compound & theory & remark & migration barrier of the pair of substitutional Mg and a vacancy on Mo sites (along [001]) [eV] & migration barrier of the pair of substitutional Mg and a vacancy on Mo sites (along [1-30]) [eV] \\
\hline
in-plane Mg diffusion in the Σ5 (310)/[001] symmetric tilt GB of BCC Mo & RPBE & the same calculation in r2SCAN missed its lab check & 2.12 & 2.26 \\